Calculated properties

According to LAK on r2SCAN+rVV10 geometries, 2H-WSe2 (space group P63/mmc) doped with 2.0×10²¹ cm⁻³ antimony occupying 6.25% of the selenium sites (bulk layered structure, periodically repeated neutral impurities, r2SCAN+rVV10 lattice of the pure host, spin-orbit coupling not included) (remark: not checked against measurements) has a M_tot per dopant of 0.80 μ_B, a local magnetic moment of Sb of 0.11 μ_B and a magnetic moment on the ligands of Sb of 0.25 μ_B.

At the HSE level, Si on Hf's site next to Si on Hf's site in HfSiO4 (I41/amd) (charge +2, spin 1, about C1 symmetry, nucleus: Hf with 8 O at 2.08 to 2.33 Å, 4.01 Å from the atom with the most spin) shows a net spin within the atom's Voronoi cell of -0.010 electrons, a local p-channel spin population (PAW-sphere projection) of -0.001 electrons and a N_d↑ − N_d↓ in the atom's PAW sphere of -0.010 electrons.

According to r²SCAN, ZnO (zinc monoxide) (P6_3mc) (wurtzite phase, under uniaxial compressive stress in the [10-10] direction) has a relative volume change at 0.8% compressive strain of -0.2 %, a relative volume change at 2% compressive strain of -0.6 %, a relative volume change at 4% compressive strain of -1.2 %, a relative volume change at 6% compressive strain of -1.9 %, a relative volume change at 8% compressive strain of -2.7 % and a relative volume change at 10% compressive strain of -3.5 %.

According to PBEsol on HSE06 geometries, the (Cl_O–Ge_Al) defect complex in alpha-aluminum(III) oxide (R-3c) (charge -1, spin 1/2, about C1 symmetry, nucleus: Cl with 3 Al at 2.12 to 2.22 Å and 1 Ge at 2.65 Å, part of the defect, 2.65 Å from the atom with the most spin) (remark: the isotropic part lacks core polarization; in a test radical the isotropic part was over 25% off the all-electron value) has an isotropic hyperfine parameter A_iso of chlorine-35 of 28.5 MHz and an anisotropic ³⁵Cl hyperfine parameter b (A∥ = a + 2b) of 4.49 MHz.

At the HSE level, Cr_Al in AlN (aluminium nitride) (charge +2, spin 1/2, about Cs symmetry, nucleus: Al with 4 N at 1.87 to 1.98 Å, 3.12 Å from the atom with the most spin) (remark: the isotropic part lacks core polarization) shows a smallest-magnitude principal value of the ²⁷Al hyperfine tensor of 3.50 MHz, an intermediate-magnitude principal value of the ²⁷Al hyperfine tensor of 4.56 MHz and an aluminum-27 A-tensor principal value with the largest magnitude of 5.71 MHz.

At the DD-r2SCAN level, the (O_i–O_i) defect complex in InGaZnO4 (indium gallium zinc oxide) (P2/m) (no cation disorder, net spin moment per supercell 1 μB in charge state -1 and 0 μB in charge state -2) (remark: one charge is never the lowest (negative U); the pair isn't bound at some charges; from an extrapolated curve; such barriers missed their lab check, and real ones can be far lower) shows a classical barrier for hole capture at charge state -2 (configuration-coordinate diagram) of 0.55 eV.

At the LAK on r2SCAN geometries level, an O atom (bonded to 3 In and 1 Zn; 3.67 Å from the defect) at an O vacancy (charge 0; the missing O was bonded to 2 In and 2 Zn; nearest metals In at 1.7 Å, Zn at 2.1 Å, Zn at 2.4 Å, In at 2.6 Å and Zn at 3.2 Å) in non-crystalline In-Zn oxide of metal composition In:Zn = 1:2 (remark: such values missed their lab check; a learned potential made the glass; it may ionize in a larger cell) shows a ¹⁷O C_Q of -2.47 MHz.

At the GGA-PBEsol level, interfacial Ni in the Mo(110)/N-TiN(111) coincidence interface (N-terminated TiN) (solute coverage 1 atom per 0.98 nm², 14:13 coincidence cell, 0.8° rotation, TiN strained 0.2% and -2.7%) (remark: not checked against measurements; an idealized interface, with no sites tried inside the TiN) shows a lowest segregation energy, referenced to a substitutional site in bulk Mo (negative values favour segregation) of -0.53 eV.

According to transition-state theory with Eckart tunneling on CCSD(T)//ωB97X-D3(BJ), the protolytic elimination of HCl from WO2Cl2 + PH3 to form WO2(PH2)Cl in the gas phase (remark: the same calculation in ωB97M-V missed its lab check on rates; its basis overbinds saddles with such heavy atoms, so the barrier is probably too low) has a log10 k at 100 °C (high-pressure limit, k in cm³ molecule⁻¹ s⁻¹) of -30.2, a log10 k at 200 °C (high-pressure limit, k in cm³ molecule⁻¹ s⁻¹) of -26.6, a log10 k at 300 °C (high-pressure limit, k in cm³ molecule⁻¹ s⁻¹) of -24.2 and a log10 k at 400 °C (high-pressure limit, k in cm³ molecule⁻¹ s⁻¹) of -22.5.

At the GGA-PBEsol level, diffusion of the interstitial H along the (211) twin boundary in C11b MoSi2 (remark: not checked against measurements) shows a migration barrier E_m, [1-20] direction of 0.48 eV, a migration barrier E_m, [21-5] direction of 0.48 eV, a lowest-direction migration energy relative to bulk of 0.06 eV and a migration barrier in the easiest direction minus the bulk's, plus the segregation energy of -0.67 eV.

According to ωB97X-D3(BJ), the product complex of the gas-phase protolysis Rh(C2H4)2(acac) + HBr → Rh(C2H4)2Br + Hacac (singlet; Hacac: acetylacetone (enol), acac: acetylacetonate) has a distance between the Rh and O atoms whose bond is broken in the reaction of 2.14 Å, a Mayer bond order of the Rh–O bond broken in the reaction of 0.17, a distance between the H and Br atoms whose bond is broken in the reaction of 4.17 Å, a Mayer bond order of the H–Br bond broken in the reaction of 0.00, a rhodium–bromine distance for the bond that the reaction forms of 2.47 Å and a Mayer bond index of the Rh-Br bond that the reaction creates of 0.74.

At the r2SCAN+rVV10 level, the ligand transfer Cl* + HI → I* + HCl, which hands I to a top Mg atom (originally bonded to 5 Cl) on MgCl2 (10-14) surface (surface area of 1.56 nm² per cell) (remark: the saddle may be that of another motion) shows an iodine-magnesium distance in the transition-state geometry, for the bond that forms of 2.90 Å, a hydrogen-chlorine distance in the transition-state geometry, for the bond that forms of 1.29 Å, a H-I separation at the saddle point (bond broken in the reaction) of 4.19 Å, a r‡(Cl-Mg), shorter of two cleaved bonds of 2.87 Å, a Cl-Mg interatomic distance at the saddle point, longer of two bonds the reaction breaks of 3.41 Å and a lower-bound estimate of the imaginary harmonic frequency at the transition state of 243 cm^-1.

According to harmonic transition-state theory on optB88-vdW//rev-vdW-DF2, the surface reaction CH3CNC(CH2)CH2_ads → CH2C(CH2)NCCH2_ads + H_ads on CoSi2(110), Co/Si termination (remark: the same calculation in rev-vdW-DF2 missed its lab check on barriers; the surface itself rearranges) has a log10(k_f/s⁻¹) at 200 °C of 6.2, a log10(k_f/s⁻¹) at 300 °C of 7.3 and a log10(k_f/s⁻¹) at 400 °C of 8.1.

According to PBEsol (partly with r2SCAN force constants) + T-matrix and Boltzmann transport, B_i in GaP (gallium monophosphide) (q = +1, defect density 1×10²⁰ cm⁻³, RTA at 300 K, without phonon-carrier scattering) (remark: the same calculation in r2SCAN missed its lab check on dopants that give free carriers; the defect's scattering is probably a little low; from a small supercell, whose images affect the defect strongly) has a frequency up to which the spectral thermal conductivity integrates to 50% of κ_lat of 1.8 THz and a MFP below which phonons contribute 50% of the lattice thermal conductivity of 93 nm.

At the r²SCAN level, an In vacancy near the interface of Al2O3 on cation-terminated In0.5Ga0.5As(001) (9.3 Å into the In0.5Ga0.5As from interface 2, the lower cation-terminated (001) face of In0.5Ga0.5As against Al2O3, at a site bonded to 4 As) (remark: one site in one model; the defect moves or rebonds away from this site; not converged with the cell's size; the same calculation in HSE06 missed its lab check) shows a disproportionation energy U_eff for 2 D^q → D^(q+1) + D^(q−1), q = +1 of 0.81 eV, a disproportionation energy U_eff for 2 D^q → D^(q+1) + D^(q−1), q = 0 of -0.50 eV and a disproportionation energy U_eff for 2 D^q → D^(q+1) + D^(q−1), q = -1 of 0.27 eV.

At the HSE level, the (Ti_Hf–H_i) defect complex in ordered Hf0.5Zr0.5O2 (Pc) (polar orthorhombic phase, Hf and Zr in alternate (001) planes, charge -2, spin 1/2, about C1 symmetry, nucleus: H with 1 Zr at 1.96 Å, 1 Hf at 1.98 Å and 2 O at 2.13 to 2.15 Å, part of the defect, 2.59 Å from the atom with the most spin) shows a ¹H HFC A_xx (principal value of smallest magnitude) of -6.29 MHz, a ¹H hyperfine parameter A_2 (principal values ordered by magnitude) of -6.79 MHz and a largest-magnitude principal value of the ¹H hyperfine tensor of 8.20 MHz.

At the r²SCAN level, an As vacancy near the pseudomorphic In0.5Al0.5As/In0.5Ga0.5As(001) interface (0.7 Å into the In0.5Ga0.5As from interface 1, at a site bonded to 1 Al + 1 Ga + 2 In) (remark: one site in one model; one charge is only metastable; the defect moves or rebonds away from this site; not converged with the cell's size; the same calculation in HSE06 missed its lab check) shows an E(-1/-3) − E_V, with E_V of In0.5Ga0.5As of 0.89 eV and an E(-2/-3) − E_V, with E_V of In0.5Ga0.5As of 0.86 eV.

According to r2SCAN+rVV10, C dangling bond with three C back-bonds near the SiO2-on-diamond(111) interface (0.7 Å into the diamond from interface 2, total charge 0, reaction: C• + H2 → C-H + H) (remark: one path at one site in one model; not checked against measurements) has an E_a,fwd of 0.44 eV, a backward barrier of 0.43 eV and a ΔE_rxn of 0.01 eV.

At the LAK on r2SCAN geometries level, a Ga atom (neighbours O at 1.85, 1.87, 1.89 and 2.06 Å; nearest metal Ga at 2.61 Å; 5.06 Å from the defect) at an O vacancy holding one H (charge 0; as H on metal; the missing O was bonded to 3 Ga; nearest metals Ga at 1.5 Å, Ga at 2.0 Å, Ga at 3.0 Å, Ga at 3.2 Å and Ga at 3.3 Å) in amorphous Ga2O3 (remark: a learned potential made the glass; this form is never the stable one in HSE06) shows a s contribution to the local spin moment in the PAW sphere of 0.053 electrons, a l = 1 projected spin population in the atom's PAW augmentation sphere of 0.048 electrons and a d component of the site-projected spin magnetisation (PAW sphere) of 0.013 electrons.

At the RPBE on rescaled r2SCAN geometries level, an added carbon atom in amorphous W2C (averaged over cells, excluding ZPE) (remark: not checked against measurements; an unconverged hop may be higher; exchange with the host's own atoms wasn't searched, and may be easier; for H in metallic glasses such barriers are mostly above the measured ones; a learned potential made the glass) shows an activation energy for carbon permeation per atom, relative to diamond of 2.22 eV and a diffusion activation energy E_D of 2.37 eV.

According to rev-vdW-DF2 on r2SCAN+rVV10 geometries, one triplet O2 molecule in glassy Y2O3 (at the migration bottleneck of one glass model, centred 1.78 Å from the nearest atom before gas insertion, tightest contact 2.12 Å from guest O to host O) (remark: not checked against measurements; a learned potential made the glass; bonds of the glass change; the search can miss sites where the gas takes an electron or reacts; for the intact gas, which may also react with the glass; the gas reacts beyond the saddle; the gas is partly an ion, which semilocal DFT favours; some of the gas's spin passes to the glass; a lower path may be missing; counted from a lower form of the glass; the top is approximate, as no saddle converged) has an overall diffusion barrier along the optimal minimum-energy path (MEP) through the glass, referenced to the lowest-energy site of 2.78 eV.

According to r²SCAN, C_O-H complex near the a-Al2O3/a-InGaZnO4 interface (at a depth of 3.5 Å in amorphous InGaZnO4 from interface 2) (remark: one site in one model; the glass itself may hold the carrier; the passivant doesn't stay bonded at the defect; includes a wider rearrangement of the stack; an unsure charge correction; the same calculation in HSE06 missed its lab check) has an ε(+7/+5) − E_VBM, a-InGaZnO4 of 1.50 eV.

At the r²SCAN level, Ti diffusion along the Σ5 (001) twist grain boundary in bcc Mo (remark: this method missed its lab check) shows a segregation energy, E_seg, with respect to the most stable bulk site in Mo (negative for attraction) of 0.12 eV.

According to r²SCAN, cleavage on the (111) plane of Ni3Si (trinickel silicide) (Pm-3m) (Cu₃Au-type, interplanar spacing 2.00 Å at the cut, Ni and Si exposed on both fracture surfaces) (remark: r2SCAN probably overstates the clean faces' magnetism) has a largest magnetic moment on any atom after rigid separation by 0.45 Å of 0.11 μ_B, a largest magnetic moment on any atom after rigid separation by 0.6 Å of 0.10 μ_B, a largest magnetic moment on any atom after rigid separation by 2.6 Å of 0.27 μ_B, a largest magnetic moment on any atom after rigid separation by 3.6 Å of 0.29 μ_B and a largest local moment μ_max in the unrelaxed, widely separated halves of 0.29 μ_B.

At the r²SCAN level, an O atom (bonded to 3 In at 2.02 to 2.15 Å) in amorphous In-Ga-Zn-O (In:Ga:Zn = 1:1:2) (non-defective cell, melt-quench realization 7) (remark: such values missed their lab check; a learned potential made the glass) shows a ¹⁷O C_Q of 4.51 MHz and an asymmetry parameter η of the electric field gradient tensor of 0.45.

At the r2SCAN-D4//ωB97X-D3(BJ) level, the gas-phase dissociative electron attachment e⁻ + Cr(CO)4(OH2) → Cr(CO)4⁻ + H2O (remark: not checked against measurements) shows a thermochemical threshold E_th(0 K) of -0.92 eV.

According to r²SCAN, diffusion of the pair of substitutional Si and a vacancy on Cu sites along the Σ5 (310)[001] symmetric tilt grain boundary in θ-CuAl2 (remark: not checked against measurements; the defect's lowest form includes an antisite, and might come apart) has a segregation energy of the defect from the CuAl2 lattice interior (negative = trapped at the boundary) of -0.49 eV.

According to rev-vdW-DF2, the reaction (Cp)* → cyclo[CCHCHCHCH]* + H* on Al-terminated RuAl(100) precovered with 3.7 I per nm² (in-plane cell area 1.07 nm²) (remark: not checked against measurements) has an energy of reaction with all species adsorbed separately of 0.60 eV.

At the r²SCAN level, the (Y_Ge–H_i) defect complex in α-quartz germanium(IV) oxide (P3_121) (charge 0, atom: O with 1 H at 0.99 Å, 1 Ge at 1.80 Å and 1 Y at 2.30 Å, 1.0 Å from the defect) shows a net Bader charge on O in the ground state of -1.31 e and a change in O Bader charge relative to the perfect crystal of -0.05 e.

At the r²SCAN level, an O atom (neighbours Ga at 1.98 Å (which has 5 O), In at 2.19 Å (4 O), In at 2.26 Å (6 O), In at 2.30 Å (5 O); 2.63 Å from the defect) at an O vacancy holding one H (charge +1; as H on metal; the missing O was bonded to 3 In and 1 Ga; nearest metals In at 2.1 Å, In at 2.1 Å, Ga at 2.4 Å, In at 2.6 Å and In at 3.6 Å) in non-crystalline In-Ga oxide of metal composition In:Ga = 3:1 (remark: not checked against measurements; a learned potential made the glass; without the cell's charged background, about 0.2 eV higher per unit of positive charge; with the core hole its sign may differ) shows an initial-state chemical shift of the O 1s binding energy from its mean in the defect-free film of 0.50 eV and an O 1s binding energy shift without final-state effects, relative to the same atom in the absence of the defect of 0.34 eV.

According to r2SCAN+rVV10, the reaction AlCH3(g) + H* → AlH(CH3)* (insertion in a surface bond) at a surface Si atom on 4H-SiC(11-20):H surface (in-plane supercell area of 1.07 nm²) (remark: not checked against measurements) has a forward barrier from the adsorbed state of 0.96 eV, a ΔE_TS (vs. separated reactants) of 0.52 eV, a reverse activation barrier E_a,r of 1.81 eV and a largest energy rise from any state to any later state along the reaction coordinate of 0.96 eV.

According to r²SCAN, the recoil ejection of ZrF2 from the surface of fluorinated monoclinic-ZrO2(001) slab with 7.5 bridging F atoms/nm² (whole-group outward normal kick of ZrF2 (shared ligands counted), surface bonds 4 Zr-O + 2 F-Zr, Zr depth 1.14 Å below the highest atom, 1.07 nm² cell at 0 K) has a mean Bader charge on the bonded Zr neighbors before the kick of 2.69 e.